Computed values

Compound & Space group & Case & Functional & Remark & Result \\
\hline
an isolated pair of neutral Tc and I atoms & - & lowest electronic state found, head-on collision, by centre-of-mass energy & scalar-relativistic LDA & not checked against measurements & apsis of the collision at 1000 eV 0.710 Å; apsis of the collision at 3000 eV 0.511 Å \\
amorphous InGaZnO4 & - & O atom (bonded to 1 In, 1 Ga and 2 Zn; 2.82 Å from the defect) at an O vacancy (charge +2; the missing O was bonded to 2 In and 2 Ga; nearest metals Ga at 2.2 Å, In at 2.3 Å, Ga at 2.3 Å, In at 2.7 Å and Zn at 3.0 Å) & r2SCAN & not checked against measurements; a learned potential made the glass; includes a lasting rearrangement of the glass; without the cell's charged background, about 0.2 eV higher per unit of positive charge; with the core hole its sign may differ & initial-state O 1s binding energy relative to the average for oxygen in the defect-free film 0.55 eV; O 1s binding energy shift in the initial-state approximation, relative to the same atom without the defect 0.19 eV \\
otherwise H-covered Si(001)-2×1 & - & reaction AsH2* + H* → AsH* + H2(g) (elimination from an adsorbed fragment; the group's H leaves with the other site's H) at the two atoms of one dimer (Ge-AsH2 and Ge-H), 2.36 nm² cell & transition-state theory on rev-vdW-DF2//r2SCAN+rVV10 & not checked against measurements; a spin crossing wasn't calculated; its electronic state is in doubt & log10 k (k in s⁻¹) at 400 °C 2.6; log10 k (k in s⁻¹) at 600 °C 5.3; log10 k (k in s⁻¹) at 800 °C 7.0; log10 k (k in s⁻¹) at 1000 °C 8.1 \\
gaseous Zn(allyl)Cl & - & name: (allyl)chlorozinc & ωB97M-V without VV10//ωB97X-D3(BJ) & - & μ 2.27 D \\
bare W(110) & - & reaction C6H13S* + H2O → HexSH + OH* at a full inhibitor layer of hexanethiol (bound by HexSH → C6H13S* + ½ H2; 6.1 per nm²), 1.48 nm² cell, gas at 10 Pa & transition-state theory on optB88-vdW//r2SCAN+rVV10 & r2SCAN+rVV10 missed its lab check on layers' densities and losses; a higher saddle may lie on the way; an unconfirmed saddle; includes a rearrangement of the surface; the reference surface relaxed to a lower form; the saddle may be that of another motion; with estimated vibrations & activation energy for reaction out of the adsorbed state from the Arrhenius equation at 250 °C 0.89 eV; common logarithm of the forward reaction rate coefficient (per second, from the adsorbed state) at 250 °C 6.4 \\
TiSi & Pnma & (210) surface plane, outer planes as cut: Ti2/Si2/Si2/Ti2 at depths of 0.0/0.1/1.8/1.9 Å, axes: 6.5 × 3.6 × 5.0 Å & RPBE//rev-vdW-DF2 & not checked against measurements & work function φ 3.73 eV \\
HfO2 in the tetragonal P42/nmc structure with Ca replacing 3.12% of the cations, charge-balanced by vacancies on 1.56% of the O sites & - & on a (001) polar-phase template at 0% epitaxial strain, in its own energetically favored orientation, one Hf31CaO63 quasirandom configuration & PBEsol & not checked against measurements & computed VBM–CBM gap (counting any defect levels) 4.17 eV \\
NH2/NH-terminated amorphous Si3N4 (4.3 NH2/nm², 4.3 NH/nm²) & - & reaction Ru(C6H6)(chd) → Ru(C6H6)* + chd (Ru(C6H6)(chd) = (benzene)(1,3-cyclohexadiene)ruthenium), 1.16 nm² surface unit cell, gas-phase pressure of 10 Pa & transition-state theory on HSE06-D3(BJ)//r2SCAN+rVV10 & r2SCAN+rVV10 missed its lab check on sticking probabilities; a lower path may exist; an upper limit; from a constrained structure, not a true saddle; its edge-sharing tetrahedra may be unusually reactive; one patch of a glass that a learned potential made; the slab has a lower form; with estimated vibrations & activation energy for reaction out of the adsorbed state from the Arrhenius equation at 250 °C 2.65 eV; common logarithm of the forward reaction rate coefficient (per second, from the adsorbed state) at 250 °C -12.2; log10 of the reaction probability per impingement at T = 250 °C -21.3 \\
clean InP(110) with adsorbed Cl2 & - & coverage 0.68 per nm², reacted: split into Cl (on In) and Cl (on P), 1 Cl-Cl bond opened & rev-vdW-DF2//r2SCAN+rVV10 & the same calculation in r2SCAN+rVV10 missed its lab check; other products may be lower & reactive adsorption energy E_ads vs. gas-phase adsorbate (more negative = stronger binding) -3.12 eV \\
amorphous In-Zn oxide (In:Zn = 1:3) & - & 13 non-hydroxyl O atoms (those within 4 Å of the defect) at interstitial H (charge +1; as a hydroxyl; nearest metals Zn at 2.4 Å, Zn at 2.4 Å, Zn at 2.5 Å, Zn at 2.9 Å and Zn at 2.9 Å) & r2SCAN & not checked against measurements; a learned potential made the glass; without the cell's charged background, about 0.2 eV higher per unit of positive charge & average initial-state O 1s core-level binding energy shift relative to the same atoms in the defect-free structure 0.08 eV \\
gas-phase reaction PH2(nPr) → PH3 + propene & - & - & PBE0-D3(BJ) & - & absolute value of the TS imaginary frequency 1351 1/cm; C-H distance of the breaking bond at the TS 1.394 Å; P-C distance of the breaking bond at the TS 2.466 Å; forming P-H bond length in the transition state 1.679 Å \\
gaseous GeH2(OMe2) & - & name: (dimethyl ether)dihydridogermanium & ωB97M-V without VV10//ωB97X-D3(BJ) & not checked against measurements & mean static electronic polarizability ⟨α⟩ 10.7 Å³ \\
Br substituting for one Si atom at a depth of 0.5 Å in Si-terminated tetragonal MoSi2(112) & - & Br moves off-site on relaxation & BEEF-vdW on rescaled rev-vdW-DF2 geometries & the same calculation in rev-vdW-DF2 missed its lab check on pure metals & Br-for-Si substitutional energy with μ(Br) = E(HBr, gas) − ½E(H2, gas) and μ(Si) = E(solid Si) per atom -0.40 eV; segregation energy ΔE_seg referenced to a like site 4.4 Å beneath the surface (negative values favour this site) -4.43 eV \\
bare Pnma-NiSi(010) (shortest cell edge along b) & - & B atom (bonded to 4 H and B) of intact adsorbed B2H6, surface coverage 0.89 nm⁻² & r2SCAN ΔSCF on r2SCAN+rVV10 geometries & not checked against measurements; the thin slab distorts; the surface is metastable, as it has a lower form; at best metastable, as a reacted form is lower; a bond of the surface opens & chemical shift of the boron 1s binding energy relative to B with 4 H and one B as neighbours in B2H6 vapour after adding the work function of the surface without adsorbate -2.99 eV; B 1s BE shift due to initial-state effects (reference: B attached to 4 H and one other B in an isolated B2H6 molecule, after addition of the work function of the surface without adsorbate) 0.19 eV; final-state part of ΔBE(B 1s) vs. B bonded to 4 H and B in B2H6(g) (work function Φ of the adsorbate-free surface added) -3.18 eV \\
dissociation of adsorbed WCl into adsorbed W and Cl on Si-terminated tetragonal WSi2(112) & - & - & rev-vdW-DF2 & - & length of the breaking W-Cl bond in the transition state 3.04 Å; ν‡ (magnitude of the imaginary frequency, fixed slab) 100 1/cm; net Bader charge on the adsorbate in the activated complex -0.52 e; E_ZPE(TS) − E_ZPE(IS) -0.01 eV \\
Mg2Cu & Fddd & relaxed using the r2SCAN functional, a the shortest axis and c the longest & PBEsol + Boltzmann transport with a constant relaxation time & the same calculation in r2SCAN missed its lab check on Hall coefficients for a constant mean free path & 295 K ordinary Hall coeff. (low field, B along a, − for electrons, + for holes) 0.114 ×10⁻¹⁰ m³/C; weak-field ordinary Hall coefficient at 295 K with the magnetic field along the b axis -0.553 ×10⁻¹⁰ m³/C; ordinary weak-field Hall coefficient at 295 K with the field along the c axis (negative for electron-like carriers) -2.13 ×10⁻¹⁰ m³/C; orientation-averaged normal Hall coefficient at 295 K (low field, negative for n-type conduction) -0.858 ×10⁻¹⁰ m³/C \\
In2O3:Ge (Ia-3, 6.25% of In sites, [Ge] = 1.9×10²¹ cm⁻³) & - & periodically repeated neutral dopants, site with 6 O neighbors and point symmetry -3, r2SCAN lattice constants of the pristine host, no SOC & r2SCAN & not checked against measurements; another form is close in energy, and other methods may prefer it & E_F relative to the CB edge (undoped host, equal number of excess electrons, jellium countercharge) 1.702 eV \\
oxygen vacancy (V_O) in the vicinity of the SiO2/GaN(1-100) interface & - & at a depth of 2.2 Å in amorphous SiO2 from interface 2, 2-fold coordinated by Si & HSE06 & one site in one model; a metastable level; this method missed its lab check & energy of the +2/+1 transition level relative to the valence-band edge of GaN 0.95 eV; E_C − E_t (+2/+1, GaN) 2.26 eV; (+2/+1) charge transition level above the a-SiO2 VBM 2.15 eV; CTL (+2/+1) depth below the a-SiO2 CBM 5.32 eV; energy of the +1/0 transition level relative to the valence-band edge of GaN 0.94 eV; E_C − E_t (+1/0, GaN) 2.27 eV \\
diamond (C) & - & N in an interstitial position, in the energetically most favorable arrangement on its migration route & r2SCAN & this method missed its lab check & relaxation volume in charge state 0 10.1 Å³ \\
CH3NCCH2* on Al/Ni-terminated NiAl(110) & - & - & r2SCAN+rVV10//rev-vdW-DF2 & the same calculation in rev-vdW-DF2 missed its lab check on binding energies & ΔG_ads (harmonic approximation, 200 °C, 10 Pa) -0.74 eV; ΔG_ads (harmonic approximation, 300 °C, 10 Pa) -0.44 eV; ΔG_ads (harmonic approximation, 400 °C, 10 Pa) -0.15 eV \\
a-TiO2 with an OH site density of 4.1 sites/nm² & - & reaction O-[C3H9Si]* + HfCl4 → O-HfCl3* + [C3H9Si]Cl at a full inhibitor layer of (dimethylamino)trimethylsilane (bound by SiMe3(NMe2) + H* → SiC3H9* + C2H7N; 3.4 per nm²), 1.46 nm² surface unit cell, gas-phase pressure of 10 Pa & transition-state theory on HSE06-D3(BJ)//r2SCAN+rVV10 & not checked against measurements; from a constrained structure, not a true saddle; one patch of a glass that a learned potential made; the top may be a constrained point on the way into the layer; with estimated vibrations & activation energy for reaction out of the adsorbed state from the Arrhenius equation at 250 °C 0.40 eV; common logarithm of the forward reaction rate coefficient (per second, from the adsorbed state) at 250 °C 8.2; log10 of the reaction probability per impingement at T = 250 °C -3.9 \\
gaseous IrF3 & - & name: iridium trifluoride & ωB97M-V//ωB97X-D3(BJ) & the singlet is spin-contaminated, so the true gap is probably about twice this & electronic energy difference (singlet minus triplet) 0.36 eV \\
gaseous ReF6⁻ & - & triplet, anion of: rhenium hexafluoride & ωB97M-V//ωB97X-D3(BJ) & the singlet is spin-contaminated, so the true gap is probably about twice this & electronic energy difference (singlet minus triplet) 0.38 eV \\
elementary step CH3C(CH)(CH3)NH2* + * → CH3C(C)(CH3)NH2* + H* on Rh(111) & - & - & optB88-vdW//rev-vdW-DF2 & not checked against measurements & ΔE_r (each adsorbed species calculated separately) -0.20 eV \\